Computed values

Lu2CoRhO6 (P21/c, #14) was studied in HSE06, where its calculated smallest direct gap equals 2.71 eV and its crystallographic density D_x equals 9.65 g/cm^3.